DFT results

reaction of adsorbed N$_2$H$_4$ with adsorbed F to give adsorbed NH$_2$NH and adsorbed HF on Ir(211) pre-covered with 12.8 F atoms per nm², surface cell area 1.09 nm² by r2SCAN+rVV10//rev-vdW-DF2 (remark: the same calculation in rev-vdW-DF2 missed its lab check on clean surfaces' barriers; the layer rearranges into a higher form than its reference, and a lower one may exist; it binds differently on the clean surface) -> ΔΔE_TS (covered − clean, each vs. gas phase) 0.32 eV
hexagonal lanthana, (Hf$_\text{La}$ + H$_\text{i}$) complex, charge -1, spin 1/2, about Cs symmetry, nucleus: La with 7 O at 2.32 to 2.79 Å, 3.86 Å from the atom with the most spin, mean of 2 alike by HSE06 (remark: hardly checked against measurements for such a metal; a lower, rearranged state exists; the cell is far too small for this state; the orbital term is left out, and may be large; the isotropic part lacks core polarization) -> ¹³⁹La Fermi contact hyperfine coupling 21.2 MHz, lanthanum-139 axial hyperfine parameter b (with A∥ = a + 2b) -0.39 MHz
a-In–Ga–Zn–O with cation ratio In:Ga:Zn = 1:4:1, O atom (of a hydroxyl; neighbours Ga at 1.92 Å (which has 5 O), Ga at 1.92 Å (5 O); H at 0.973 Å; 0.97 Å from the defect) at an O vacancy holding two H (charge +2; as one H on metal and a hydroxyl; the missing O was bonded to 2 Ga and 1 Zn; nearest metals Ga at 1.8 Å, Ga at 1.9 Å, Zn at 2.6 Å, Ga at 2.9 Å and Ga at 3.7 Å) by HSE06 ΔSCF on r2SCAN geometries (remark: a learned potential made the glass; without the cell's charged background, about 0.2 eV higher per unit of positive charge) -> E$_B$(O 1s) − ⟨E$_B$(O 1s, defect-free film)⟩ 1.75 eV
reaction HfCp2(NH)Cl* → Hf(HCl)Cp2N* on Hf/N-terminated HfN(100) by r2SCAN+rVV10//rev-vdW-DF2 (remark: the same calculation in rev-vdW-DF2 missed its lab check; the barrier may be far too high, as the path may not begin at the reactant's lowest pose; the path's real top is probably higher; probably too high; only an estimate, as no saddle converged; a reactant or product has no intact minimum) -> forward activation barrier from the adsorbed reactant 4.05 eV
BF$_3$ adsorption on Si$_{0.5}$Ge$_{0.5}$(100), each dimer OH-terminated at Si and H-terminated at Ge, in an alternating (zigzag) arrangement along the row, associative (non-dissociative) adsorption at 0.82 nm⁻² by RPBE-D3//r2SCAN+rVV10 (remark: not checked against measurements; one random arrangement of the alloy) -> electronic adsorption energy ΔE$_{ads}$, exothermic negative -0.54 eV
Si3≡C• dangling bond near the SiO$_2$/4H-SiC polar-face interfaces, model 3, 0.7 Å into the 4H-SiC from interface 2, the C face, (000-1), of 4H-SiC against SiO2, total charge +1, reaction: C-H → bare C + H in a nearby bond by HSE06 (remark: one path at one site in one model; the bonds that change differ from those named; the products have a lower arrangement; this method missed its lab check) -> E$_a$,rev 0.78 eV, E$_{FS}$ − E$_{IS}$ 2.39 eV
a-In–Ga–Zn–O with cation ratio In:Ga:Zn = 2:1:2, In atom (bonded to 6 O; 2.76 Å from the defect) at interstitial H (charge -1; as a hydroxyl; nearest metals In at 2.6 Å, Zn at 2.6 Å, Zn at 2.6 Å, In at 2.7 Å and In at 2.8 Å) by r²SCAN (remark: such values missed their lab check, which had only other elements; a learned potential made the glass; it may ionize in a larger cell; metals trap two of the electrons, and in HSE06 such forms are almost never as stable as charge +1) -> ¹¹⁵In nuclear quadrupole coupling constant (C_Q) 201 MHz, quadrupolar asymmetry 0.16
near-interface H interstitial in GeO$_2$/Ge(111), 2.2 Å from interface 1 in a-GeO$_2$, bonded to 1 O for q = +1 and to 1 O for q = -1 by HSE06 (remark: one site in one model; a metastable level; the H stays a proton, with its electrons on the stack's own atoms; this method missed its lab check; includes rebonding) -> vertical transition level relative to the Ge valence band maximum, q = -1 → 0 0.03 eV, Franck-Condon shift in the final state of the -1 → 0 charge transition 0.47 eV, 1D configuration coordinate offset ΔQ, charge states 0/-1 9.2 amu^½ Å
amorphous SiO$_2$ with 1.4 free OH groups per square nanometre, reaction Si(acnac)2* + Hacnac(g) → Si(acnac)3* + H* (on O) (acnac = 4-iminopent-2-en-2-olate) at a top Si atom (originally bonded to 4 O), 1.45 nm² surface cell by RPBE//r2SCAN+rVV10 (remark: not checked against measurements; a state is an ion pair, not a neutral adsorbed molecule; a state may be metastable; another Si also takes a fifth neighbour, which the equation doesn't show; crowded by its periodic images; one patch of a glass that a learned potential made; the site is in a strained three-membered ring; the surface is metastable, as it has a lower form) -> ligand uptake energy (negative = exothermic) -0.51 eV
β-Si3N4(0001) with 6.0 NH2 and 6.0 NH per nm², reaction N-H* + N-Al(NH2)2* → (N)2Al(NH2)* + NH3 (condensation; following N-H* + AlMe3 → N-AlMe2* + CH4 and then N-AlMe2* + NH3 → N-AlMe(NH2)* + CH4 and then N-AlMe(NH2)* + NH3 → N-Al(NH2)2* + CH4; the grafted Al is bonded to one N and two NH2 of the surface), 1.50 nm² cell by HSE06-D3(BJ)//r2SCAN+rVV10 (remark: not checked against measurements; the path ends above the lowest product, and the step's own rise may be far lower) -> overall barrier E$_b$ (biggest climb from any state to a downstream state, up to and including desorption) 1.27 eV
substitutionally Mo-doped MgZnO$_2$ (Pmc21, 6.25% of Zn sites, 1.3×10²¹ cm⁻³), ordered alloy, periodic array of neutral dopants, at the undoped r2SCAN lattice, site symmetry 1, no spin-orbit coupling by TASK on r2SCAN geometries (remark: not checked against measurements; another form is close in energy, and other methods may prefer it) -> centroid of the minority-spin Mo d resonance in the conduction band, measured from the valence band maximum 6.48 eV, lower band edge of the minority-spin Mo d states inside the conduction band, above E$_V$ 6.09 eV, upper edge of the minority-spin Mo d resonance in the conduction band relative to the VBM 7.16 eV, degree of filling of the minority-spin molybdenum d impurity level lying in the conduction band 0.0 %, Mo projection of the minority-spin Mo d-like band in the CB 64 %
gaseous Mg(OiPr)2, name: diisopropoxomagnesium by ωB97X-D3(BJ) -> Hirshfeld charge on Mg 0.78 e, Hirshfeld charge on each isopropoxo ligand -0.39 e
clean m-WO$_3$(001), etch step F2(g) → F (on 1 O) + F (on 1 W) (F2 breaking its F-F bond), 1.08 nm² surface cell by rev-vdW-DF2//r2SCAN+rVV10 (remark: not checked against measurements; a lower path may exist) -> barrier height measured from the adsorbed state -0.01 eV, ΔE$_{TS}$ (relative to the separated reactants) -0.22 eV, reverse reaction barrier 1.11 eV, overall activation barrier (maximum energy increase from any state to a subsequent one) 0.00 eV
amorphous indium gallium oxide with an atomic In:Ga ratio of 1:1, O atom (bonded to 3 In and 1 Ga; to 3 In without the defect; 2.19 Å from the defect) at an O vacancy holding two H (charge 0; as two H on metals; the missing O was bonded to 2 In and 1 Ga; nearest metals Ga at 1.7 Å, In at 2.2 Å, In at 2.2 Å, In at 3.6 Å and Ga at 3.7 Å) by r²SCAN (remark: not checked against measurements; a learned potential made the glass; with the core hole its sign may differ) -> O 1s XPS binding energy shift (initial-state approximation) referenced to the mean of all O sites in the defect-free film -0.13 eV, initial-state contribution to the O 1s binding energy shift, referenced to the same atom with no defect present 0.15 eV
ordered Hf$_{0.5}$Zr$_{0.5}$O$_2$ (space group #7), point defect Rh$_\text{Hf}$, total magnetic moment 2 μB for q = +1 and 1 μB for q = 0 by HSE06 -> (+/0) donor level above the valence band 1.11 eV, (+/0) donor level below the conduction band 4.51 eV
a-In–Ga–Zn–O with cation ratio In:Ga:Zn = 5:1:6, O atom (bonded to 1 In, 1 Ga and 2 Zn at 1.88 to 2.27 Å), quenched structure 6, no defects by LAK on r2SCAN geometries (remark: such values missed their lab check; a learned potential made the glass) -> oxygen-17 quadrupolar coupling C_Q -2.44 MHz
an N vacancy near the interface of amorphous Al2O3 on amorphous Si3N4, 5.2 Å into the amorphous Si3N4 from interface 2, at a site bonded to 3 Si by HISS (remark: one site in one model; one charge is only metastable; the defect moves or rebonds away from this site; its rebonding leaves an atom further out short of a bond; not converged with the cell's size; the same calculation in HSE06 missed its lab check) -> (+3/+2) charge transition level above the a-Si$_3$N$_4$ VBM 5.91 eV
amorphous indium gallium oxide with an atomic In:Ga ratio of 1:5, Ga atom (bonded to 4 O at 1.88 to 1.90 Å), quenched structure 5, no defects by LAK on r2SCAN geometries (remark: such values missed their lab check; a learned potential made the glass) -> ⁷¹Ga quadrupolar coupling constant C_Q -17.1 MHz
AlN(0001), with three F for every four top Al atoms, surface Al atom (bonded to F and 3 N; 1.7 Å below the adsorbate-free surface's top heavy atom; one of 3 alike) beside intact adsorbed SiMe3(NMe2), coverage 1.00 per nm² by r2SCAN ΔSCF on r2SCAN+rVV10 geometries (remark: its lab check passed, but had no case like this; the slab has an unscreened polarization field; the slab's own field lowers the top's lines by roughly 0.55 eV against the substrate's; its calibration, in a metal, may not carry over; a bond of the surface opens) -> Al 2p3/2 BE (vs. E$_{vac}$ of the adsorbate-free surface, one-point calibration to experiment) 79.59 eV
mixed H/Cl-terminated Ge(110), made from the one-H-per-top-Ge-atom surface by replacing 8.8 H per nm² with Cl, 1.36 nm² surface cell by r2SCAN+rVV10 -> mean QTAIM (Bader) atomic charge of added Cl bonded to 1 Ge -0.50 e, mean length of the Cl-Ge bonds formed by added Cl with Ge coordination number 1 2.144 angstrom
the aqueous cleavage of the Zr-N bond of Zr(OH)3-NHZr(OH)3 (a cluster model of the oxidised surface of a nitride of Zr) by OH⁻, 3 further explicit waters, etchant at 1 mol/L, hydrolysis by ωB97M-V/C-PCM//B3LYP-D4 (remark: this method missed its lab check; includes the metal's uptake of water; the metal may hold too few waters; forms with a further bridge, which can be much lower, were left out) -> Gibbs free energy of the reactant complex relative to the separated reactants at 25 °C -257.0 kJ mol⁻¹, ΔG of the product complex vs. separated reactants (25 °C) -279.9 kJ mol⁻¹
amorphous SiOCN with 11% H (modelled as Si40O40N18C10H14), reaction Si-O + HCl → Si-Cl + H-O of one molecule with one Si-O bond, mean over 3 typical bonds by PBE0-D3(BJ) on r2SCAN+rVV10 geometries (remark: barely checked against measurements; the glass is a bond-switching model; probably about 0.2 eV too low, to judge by coupled cluster on molecules; many such bonds gave no path; at some sites the attacked bond doesn't fully break; at some sites a higher saddle may lie on the way) -> transition-state energy relative to the gas-phase molecule and pristine glass 1.79 eV, activation energy relative to the molecule's lowest-energy state next to the bond 1.98 eV
m-hafnia, (C$_\text{O}$ + Ca$_\text{Hf}$) complex, charge -1, spin 1/2, on the O site with 3 Hf at a mean 2.08 Å, about C1 symmetry, nucleus: O with 3 Hf at 2.04 to 2.14 Å, 2.72 Å from the atom with the most spin by r2SCAN on HSE06 geometries (remark: in a test radical the isotropic part was over 25% off the all-electron value) -> Fermi contact hyperfine coupling a$_{iso}$ of ¹⁷O -12.0 MHz, ¹⁷O anisotropic hfi parameter (A∥ − a)/2 -4.46 MHz
SiH3N(CH3)2 adsorbed on Si-terminated PtSi(011) (axes b < a < c) precovered with 3.8 N(CH3)2 per nm², 1.58 nm² cell by rev-vdW-DF2 -> net charge of the adsorbed species by Bader analysis -0.03 e, adsorption-induced work function change -0.38 eV, wavenumber of the stiffest harmonic adsorbate mode 3076 1/cm
amorphous-phase Sc$_2$O$_3$, one N2 molecule, at one cell's bottleneck, in a ring of 4 Sc and 4 O atoms, centred 1.6 Å from the nearest atom of the undisturbed glass, closest contact N to O 2.10 Å by PBE0-D3(BJ) on r2SCAN+rVV10 geometries (remark: not checked against measurements; a learned potential made the glass; bonds of the glass change; for the intact gas, which may also react with the glass; a lower path may be missing) -> energy barrier for permeation from the gas phase to the highest saddle point on the most favourable path through the glass 5.68 eV, overall diffusion barrier along the optimal minimum-energy path (MEP) through the glass, referenced to the lowest-energy site 3.26 eV
Al$_2$O$_3$(0001) (α phase) with a fluorinated surface of 5.1 terminal and 5.1 bridging F per square nanometre, etch step *AlF + *O + HF(g) → *AlF-F + *O-H (HF splitting its H-F bond), at a site with one Al that starts bonded to O at 1.78, O at 1.80, O at 1.88, O at 1.92, O at 1.97 and F at 1.89 Å, 1.37 nm² cell by rev-vdW-DF2//r2SCAN+rVV10 (remark: not checked against measurements; an adsorbed atom ends beneath the surface; other bonds change too) -> reaction energy at the most favourable site found (product relative to separated reactants) 0.73 eV
atomic Ir on IrSi(011), Si termination, axis convention b < a < c, precovered by 16.5 Si per nm², surface cell area 1.57 nm² by rev-vdW-DF2 (remark: this method missed its lab check on clean surfaces; the surface itself rearranges) -> formation energy referenced to solid Ir -1.18 eV, coverage-induced change in adsorption energy from the clean surface (positive if weaker) -2.38 eV
bare wurtzite ZnO(10$\bar{1}$0), ordered monolayer of the sulfonic acid C6H6O3S (R-SO3H → RSO3* + H*, R = phenyl, H* on a surface anion), 2.39 molecules per square nanometre, with 2 in the computational cell by r2SCAN+rVV10 on rev-vdW-DF2 geometries (remark: not checked against measurements) -> reaction energy per molecule relative to the uncoated surface and gas-phase molecules (negative = favorable) -3.31 eV
hexagonal WC (tungsten carbide) (space group #187), Ar trapped at a vacancy of C, 6 W and 8 C around the argon atom by r²SCAN -> lowest of the three local vibrational mode energies of Ar (host atoms fixed) 44 meV, second-lowest of the three local vibrational mode energies of Ar (host atoms fixed) 44 meV, energy of the highest of the three local vibrational modes of Ar in a frozen host lattice 49 meV
a-In–Ga–Zn–O with cation ratio In:Ga:Zn = 1:3:6, O atom (of a hydroxyl; neighbours Ga at 2.00 Å (which has 5 O), Zn at 2.10 Å (4 O), Zn at 2.15 Å (3 O); H at 0.987 Å; 0.99 Å from the defect) at interstitial H (charge -1; as a hydroxyl; nearest metals Zn at 2.6 Å, Zn at 2.6 Å, Zn at 2.6 Å, Ga at 2.6 Å and Zn at 2.8 Å) by LAK ΔSCF on r2SCAN geometries (remark: a learned potential made the glass; it may ionize in a larger cell; metals trap two of the electrons, and in HSE06 such forms are almost never as stable as charge +1; includes a lasting rearrangement of the glass; without the cell's charged background, about 0.2 eV higher per unit of positive charge) -> E$_B$(O 1s) − ⟨E$_B$(O 1s, defect-free film)⟩ 0.90 eV
In-N bond breaking by acid hydrolysis (H$_3$O⁺, aqueous) in the InCl$_2$(H$_2$O)-NHIn(OH)$_2$(H$_2$O) cluster model of InN, hydrolysis in 1 M etchant with 3 extra explicit solvent waters by ωB97M-V/C-PCM//B3LYP-D4 (remark: this method missed its lab check; includes the metal's uptake of water; the metal may hold too few waters; forms with a further bridge, which can be much lower, were left out) -> Gibbs free energy of the reactant complex relative to the separated reactants at 25 °C -93.3 kJ mol⁻¹, TS Gibbs energy relative to the separated reactants at 25 °C (In-N breaks, H transfers) -18.5 kJ mol⁻¹, ΔG of the product complex vs. separated reactants (25 °C) -89.6 kJ mol⁻¹
zinc blende Al0.75Sc0.25N with Mg on 8.33% of the cation sites and Si on 8.33% of the cation sites, stress-free, one quasi-random Al28Sc12Si4Mg4N48 cell by LDA (remark: not checked against measurements) -> ΔE vs. wurtzite (B4) 106.9 meV per formula unit